gas-phase reaction e + CF3CH2OH → CF3CHOH + H⁺ + 2e, parent molecule: 2,2,2-trifluoroethanol; B2GP-PLYP-D3(BJ)//ωB97X-D3(BJ) (remark: this method's mean absolute error is over its lab check's limit); E_th (thermochemical, 0 K) 17.57 eV
the gas-phase dissociative electron attachment e⁻ + GeF4 → GeF3⁻ + F; ωB97M-V//ωB97X-D3(BJ) (remark: not checked against measurements); E_th (thermochemical, 0 K) 1.39 eV
polar dissociation of an isolated CHBrI molecule to CBrI⁺ and H⁻ by electron impact; ωB97M-V//ωB97X-D3(BJ) (remark: not checked against measurements); E_th (thermochemical, 0 K) 11.53 eV
the gas-phase dissociative electron attachment e⁻ + PtF3 → PtF2 + F⁻; B2GP-PLYP-D3(BJ)//ωB97X-D3(BJ) (remark: not checked against measurements); E_th (thermochemical, 0 K) -1.16 eV
gas-phase dissociative electron attachment e⁻ + SeCl(OEt) → Se(OEt) + Cl⁻; r2SCAN-D4//ωB97X-D3(BJ) (remark: not checked against measurements); E_th (thermochemical, 0 K) -0.88 eV
the gas-phase dissociative ionization e⁻ + VS2 → VS⁺ + S + 2 e⁻; CCSD(T)//ωB97X-D3(BJ) (remark: not checked against measurements; some of this molecule's thresholds have a large triples correction; spin-contaminated); E_th (thermochemical, 0 K) 11.89 eV
the gas-phase dissociative ionization e⁻ + VO(OMe) → V(OMe)⁺ + O + 2 e⁻; ωB97M-V//ωB97X-D3(BJ) (remark: not checked against measurements); E_th (thermochemical, 0 K) 12.77 eV
the gas-phase dissociative electron attachment e⁻ + PhCF3 → C7H5F2 (SMILES F[C](F)c1ccccc1) + F⁻, parent molecule: trifluoromethylbenzene; r2SCAN-D4//ωB97X-D3(BJ) (remark: not checked against measurements); E_th (thermochemical, 0 K) 1.56 eV
gas-phase dissociative electron attachment e⁻ + AlMe2(iBu) → AlMe2⁻ + iBu; r2SCAN-D4//ωB97X-D3(BJ) (remark: not checked against measurements); E_th (thermochemical, 0 K) 2.34 eV
gas-phase dissociative ionization e⁻ + VCl3(NMe2) → VCl2(NMe2)⁺ + Cl + 2 e⁻; ωB97M-V//ωB97X-D3(BJ) (remark: not checked against measurements; spin-contaminated); E_th (thermochemical, 0 K) 11.37 eV
reaction AlF3(g) + e⁻ → AlF2⁺(g) + F(g) + 2e⁻; r2SCAN-D4//ωB97X-D3(BJ) (remark: not checked against measurements); E_th (thermochemical, 0 K) 15.29 eV
gas-phase dissociative ionization e⁻ + nOctSH → CH2CH2CH2CH2CH2CH2SH⁺ (rearranged) + C2H5 + 2 e⁻, parent molecule: 1-octanethiol; ωB97M-V//ωB97X-D3(BJ) (remark: not checked against measurements); E_th (thermochemical, 0 K) 9.06 eV
the gas-phase dissociative electron attachment e⁻ + ScCl3(CO) → ScCl2(CO)⁻ + Cl; CCSD(T)//ωB97X-D3(BJ) (remark: not checked against measurements; a ground state's spin is unsure); E_th (thermochemical, 0 K) 3.71 eV
gas-phase dissociative electron attachment e⁻ + Mo(SiMe3)F5 → Mo(SiMe3)F4⁻ + F; PBE0-D3(BJ)//ωB97X-D3(BJ) (remark: not checked against measurements; the neutral has a lower form); E_th (thermochemical, 0 K) 0.73 eV
gas-phase dissociative electron attachment e⁻ + Sn(NEtMe) → Sn + NEtMe⁻; PBE0-D3(BJ)//ωB97X-D3(BJ) (remark: not checked against measurements; an atom's spin-orbit lowering may be too small); E_th (thermochemical, 0 K) 1.92 eV
OH⁻ formation from AlCl(OH) by gas-phase DEA with loss of neutral AlCl; PBE0-D3(BJ)//ωB97X-D3(BJ) (remark: not checked against measurements); E_th (thermochemical, 0 K) 1.82 eV
ionizing electron–Ni(CO) collision yielding CO⁺ + Ni + 2e in the gas phase; B2GP-PLYP-D3(BJ)//ωB97X-D3(BJ) (remark: not checked against measurements; the double hybrid and the other functionals disagree); E_th (thermochemical, 0 K) 16.83 eV
reaction PH(SiH3)(g) + e⁻ → PH⁻(g) + SiH3⁺(g) + e⁻; ωB97M-V//ωB97X-D3(BJ) (remark: not checked against measurements); E_th (thermochemical, 0 K) 9.84 eV
OH⁻ formation from MgH(OH) by gas-phase DEA with loss of neutral MgH; B2GP-PLYP-D3(BJ)//ωB97X-D3(BJ) (remark: not checked against measurements); E_th (thermochemical, 0 K) 2.99 eV
gas-phase ion-pair formation e⁻ + CoCp(CO) → Co(CO)⁺ + Cp⁻ + e⁻; B2GP-PLYP-D3(BJ)//ωB97X-D3(BJ) (remark: not checked against measurements); E_th (thermochemical, 0 K) 8.89 eV
FeCl2(CO)⁻ formation through loss of neutral CO in DEA to gaseous FeCl2(CO)2; ωB97M-V//ωB97X-D3(BJ) (remark: not checked against measurements); E_th (thermochemical, 0 K) -1.76 eV
the gas-phase ion-pair formation e⁻ + AlMe2(vinyl) → AlMe(vinyl)⁺ + CH3⁻ + e⁻; B2GP-PLYP-D3(BJ)//ωB97X-D3(BJ) (remark: not checked against measurements); E_th (thermochemical, 0 K) 9.68 eV
gas-phase dissociative electron attachment e⁻ + AlMe2(NCO) → AlMe(NCO) + CH3⁻; CCSD(T)//ωB97X-D3(BJ) (remark: not checked against measurements); E_th (thermochemical, 0 K) 3.53 eV
the gas-phase dissociative electron attachment e⁻ + Ga(tBu)2 → Ga(tBu) + tBu⁻; r2SCAN-D4//ωB97X-D3(BJ) (remark: not checked against measurements); E_th (thermochemical, 0 K) 1.19 eV
gas-phase dissociative electron attachment e⁻ + Ru(allyl)(CO)3 → Ru(CO)3 + allyl⁻; PBE0-D3(BJ)//ωB97X-D3(BJ) (remark: not checked against measurements); E_th (thermochemical, 0 K) 2.18 eV
reaction TeOCl2(g) + e⁻ → TeOCl⁺(g) + Cl(g) + 2e⁻; PBE0-D3(BJ)//ωB97X-D3(BJ) (remark: not checked against measurements); E_th (thermochemical, 0 K) 11.86 eV
gas-phase dissociative electron attachment e⁻ + WMe6 → WMe5 + CH3⁻; B2GP-PLYP-D3(BJ)//ωB97X-D3(BJ) (remark: not checked against measurements); E_th (thermochemical, 0 K) 1.60 eV
gas-phase dissociative electron attachment e⁻ + Ru(MeCp) → Ru⁻ + MeCp; B2GP-PLYP-D3(BJ)//ωB97X-D3(BJ) (remark: not checked against measurements; an atom's spin-orbit lowering may be too small); E_th (thermochemical, 0 K) 2.55 eV
gas-phase dissociative electron attachment e⁻ + GaMe2(NEtMe) → GaMe2 + NEtMe⁻; PBE0-D3(BJ)//ωB97X-D3(BJ) (remark: not checked against measurements); E_th (thermochemical, 0 K) 2.74 eV
the gas-phase dissociative electron attachment e⁻ + CH2 → CH⁻ + H; PBE0-D3(BJ)//ωB97X-D3(BJ) (remark: not checked against measurements); E_th (thermochemical, 0 K) 3.11 eV
the gas-phase dissociative electron attachment e⁻ + norbornadiene → C7H7 (SMILES C1=CC2C=C[C]1C2) + H⁻, parent molecule: bicyclo[2.2.1]hepta-2,5-diene; PBE0-D3(BJ)//ωB97X-D3(BJ) (remark: not checked against measurements); E_th (thermochemical, 0 K) 3.91 eV
the gas-phase dissociative electron attachment e⁻ + MoCl4(NEtMe) → MoCl4⁻ + NEtMe; B2GP-PLYP-D3(BJ)//ωB97X-D3(BJ) (remark: not checked against measurements); E_th (thermochemical, 0 K) -0.55 eV